Within r²SCAN, TiPdAu (No. 107) (remark: without LO-TO splitting) is found to have a maximum zone-center phonon frequency (no LO-TO splitting) of 214 cm-1.
BeCd₂Zn₅Te₈ (No. 160) was studied in HSE, where its a-axis lattice constant equals 4.367 Å, its cell parameter along the c axis equals 86.28 Å, its D_calc equals 5.529 g/cc and its average nearest-neighbor distance equals 2.641 Å.
Within GGA-PBEsol, ZrTi3Si4 (Cm) is found to have an electronic density of states near the Fermi level (within about 0.2 eV) of 0.381 states/eV per atom.
CdPtSn₂O₆ (No. 65) (external pressure of 3 GPa) was studied in r²SCAN, where its maximum first-shell Sn–neighbour separation r_max equals 2.075 Å and its volumetric strain equals -1.599 %.
MoPt₃Zn₂ (No. 123) was studied in PET-OMat-S (machine-learned potential), where its wavenumber of the lowest-lying optical phonon at the Brillouin zone centre (negative if imaginary) equals 50.41 cm-1.
InAuSb₂ (No. 115) was studied in HLE17, where its electronic density of states near the Fermi level (within about 0.2 eV) equals 0.568 states/eV per atom.
Sr₂MgS₃ (No. 164) was studied in r²SCAN0+SOC, where its atomic volume equals 23.8 Å3/atom.
Ir₂CdAl (No. 123) was studied in PET-OMat-S (machine-learned potential), where its atomic volume equals 15.4 Å3/atom.
Within HSE06+D3, γ-GaSe (R3m) is found to have a wavenumber of the lowest-lying optical phonon at the Brillouin zone centre (negative if imaginary) of 58.96 cm-1.
Pb₂Ge₂SeTe₃ (No. 166) was studied in HSE (remark: doubtful), where its electron effective mass equals 0.12 mₑ.
Within GGA-PBEsol, Ca₂MgAsClI₂ (No. 6) (remark: doubtful) is found to have an average electronic part of the relative permittivity of 4.295 and an orientationally averaged refractive index in the long-wavelength limit of 2.072.
In2GaAlP3Sb (Cm) (-1% biaxial strain in the (001) plane) was studied in r²SCAN, where its atomic volume equals 24.8 Å3/atom.